According to HSE06, HfCdAu₂Se₂Te₂ (Fmm2) (in the Ag₂CdHfSe₂Te₂ lattice) has a calculated band gap of 1.02 eV.
At the PBEsol level, CuMg (Cmcm) (in the MgZn lattice) shows a calculated band gap of 0.00 eV.
At the r2SCAN level, Mo₃TiN₄ (P-6m2) shows a formation energy of -0.81 eV/atom.
According to WC, CoRhLaCa (Amm2) has a density of states within about 0.2 eV of the Fermi level of 0.828 states/eV per atom, a mean Fermi velocity of 1.996 10⁵ m/s, a spin polarisation near the Fermi level of -36.00 % and a largest spin moment on one atom of 0.671 μB.
According to SevenNet-0 (machine-learned potential), In₃SeS (P2/m) has a volume of 27.3 Å³/atom.
At the HSE06 level, V₃WC₄ (Amm2) shows a calculated band gap of 0.00 eV.
According to SCAN+rVV10, Ga₂CuNi (I-4m2) has a volume of 12.3 Å³/atom.
According to r2SCAN, In₅AuY (P4/mmm) has a phonon-limited resistivity at 300 K of 22.0 μΩ cm.